Calculations on Ca6AgIn in I4/mmm, no. 139 with r2SCAN yield a width of the hyperbolic frequency range of 0.00 eV and an average interband ε₂ between 800 and 2500 nm of 28.
With r2SCAN+rVV10 shifted to the HSE06 gap, we obtain for C16H17N3O3 in P-1, no. 2 a 589 nm refractive index along an indicatrix axis inclined at 32° to b of 1.67, a n(589 nm) at 23° from the a axis of 1.76 and a n at 589 nm along the indicatrix axis 40° from the crystallographic c axis of 1.85.
Calculations on Sr3Ir2In2 in Pbcm, no. 57 with r2SCAN yield a Sr 4d contribution to N(EF) in states per eV per Sr atom of 0.23, an Ir 5d contribution to N(EF) in states per eV per Ir atom of 0.33, an In 5s contribution to N(EF) in states per eV per In atom of 0.028 and an In 5p contribution to N(EF) in states per eV per In atom of 0.51.
Calculations on Sr4MnRuO8 in Cmmm, no. 65 with r2SCAN+U yield an elastic stiffness constant C44 of 64.5 GPa, an elastic stiffness constant C55 of 19.1 GPa and an elastic stiffness constant C66 of 64.9 GPa.
Calculations on La6Sb2PTe3 in C2/m, no. 12 with r2SCAN+rVV10 yield a minimum lanthanum–phosphorus bond distance d_min of 2.98 Å, a minimum lanthanum–antimony bond distance d_min of 3.18 Å and a minimum lanthanum–tellurium bond distance d_min of 3.23 Å.
With r2SCAN, we obtain for ordered Ba0.25Ca0.75Pd2 in P3m1, no. 156 a Vzz(Ba) of 1.10 ×10²¹ V/m², an asymmetry parameter of the electric field gradient at Ba of 0.00, a Ba quadrupolar coupling constant CQ (absolute value) of 6.30 MHz and a highest Ba NQR frequency of 3.15 MHz.
With r2SCAN, we obtain for LaMnGe2 in Cmcm, no. 63 a plasma frequency ωp of 2.24 eV, a √⟨v_F²⟩ of 3.34 ×10⁵ m/s, a ρλ of 36.5 ×10⁻¹⁶ Ω m², a plasma frequency along the direction where it is lowest of 1.94 eV, a maximum Drude plasma frequency of 2.71 eV and a product of bulk resistivity and mean free path (ρ0λ) along the optimal axis of 27.8 ×10⁻¹⁶ Ω m².
With r2SCAN shifted to the HSE06 gap, we obtain for PbAu2F8 in I422, no. 97 a photon energy at which the direct absorption coefficient reaches 1 μm⁻¹ of 4.35 eV, a calculated energy difference ΔE (absorption onset minus band gap) of 0.70 eV, a photon energy at which the direct absorption coefficient reaches 10 μm⁻¹ of 4.39 eV, an absorption coefficient at 589 nm from direct transitions of 0.00 per μm and an ideal solar cell efficiency η (thickness L = 0.5 μm, direct absorption) of 0.0 %.
Calculations on SrIrZn in Imma, no. 74 with r2SCAN yield a calculated band-gap energy of 0.00 eV.
With r2SCAN, we obtain for PdPtGe2 in Pmn2_1, no. 31 a CIE L* of 79, a CIELAB red-green coordinate a* of -1, a colour coordinate b* of 2 and a chroma C* of 2.
Calculations on FeCrO4F in C2/c with HSE06 yield a calculated minimum vertical gap between the valence and conduction bands of 3.30 eV.
With r2SCAN+rVV10 shifted to the HSE06 gap, we obtain for C5H6N4 in P-1 a 589 nm refractive index along an indicatrix axis inclined at 20° to b of 1.55, a n at 589 nm along the indicatrix axis 44° from the crystallographic c axis of 1.94 and a n at 589 nm along the indicatrix axis 51° from the crystallographic c axis of 2.00.
With r2SCAN, we obtain for Au4Ga2Bi3 in C2/m, no. 12 a free-carrier plasma energy without interband screening of 5.84 eV, a lowest of the three principal unscreened plasma energies of 5.50 eV, a ħω of the lowest plasmon of 11.07 eV, a LSPR quality factor −ε′/ε″ (λ = 633 nm) of 0.71, a solar absorptivity of the opaque material of 24 % and a T_vis of a 10 nm film of 15 %.
Calculations on CaY2O4 in Pnma, no. 62 with r2SCAN yield an electron effective mass m* of 0.96 m0.
Calculations on Y2ScRu3 in Cmmm, no. 65 with r2SCAN yield an Y 4d contribution to N(EF) in states per eV per Y atom of 0.41, a Sc 3d contribution to N(EF) in states per eV per Sc atom of 0.38 and a Ru 4d contribution to N(EF) in states per eV per Ru atom of 0.70.
Calculations on HfVB3 in Cmcm with r2SCAN yield an ε″ (interband, 3 eV) of 16 and an ε″ (interband, 5 eV) of 10.
With r2SCAN, we obtain for LaCu2Zn9 in I4_1/amd, no. 141 a worst-axis resistivity scaling figure of merit ρ0 × λ of 31.5 ×10⁻¹⁶ Ω m².
With r2SCAN, we obtain for Sc4PTeSe2 in P2/m, no. 10 a free-carrier plasma energy without interband screening of 3.45 eV, a lowest of the three principal unscreened plasma energies of 2.57 eV, a ħω of the lowest plasmon of 17.86 eV, a solar absorptivity of the opaque material of 57 %, a T_vis of a 10 nm film of 58 % and a width of the hyperbolic frequency range of 0.54 eV.
Calculations on CoPd2 in C2/m, no. 12 with r2SCAN yield a logarithmic volume derivative of the magnetic moment of 0.04 and an incompressibility K of 176 GPa.
With r2SCAN+rVV10 shifted to the HSE06 gap, we obtain for K4InCl5 in C2/m a RI (long-wavelength limit) of 1.69, an ε∞ of 2.86, a real part of the complex refractive index at 589 nm of 1.73, a birefringence Δn at long wavelengths of 0.003, a birefringence Δn at 589 nm of 0.002 and a Vd of 24.
With r2SCAN, we obtain for InHf5S8 in C2/m, no. 12 an ε″ (interband, 3 eV) of 5.6 and an ε″ (interband, 5 eV) of 6.1.
Calculations on MgTaCo2 in P4/mmm with r2SCAN yield a size of the spin moment per cobalt atom with spin-orbit interaction included of 1.26 Bohr magnetons.
With r2SCAN+rVV10, we obtain for Ba3Sc2Bi4 in C2/m a G-modulus of 14.5 GPa, a Young's modulus of 36.9 GPa, a Poisson's ratio of 0.27, a density of 6.37 g/cm^3, an incompressibility K of 26.7 GPa and a universal anisotropy index (5G_V/GR + KV/KR − 6) of 0.56.
With HSE06, we obtain for CaYAuSn in F-43m, no. 216 a calculated band-gap energy of 0.00 eV.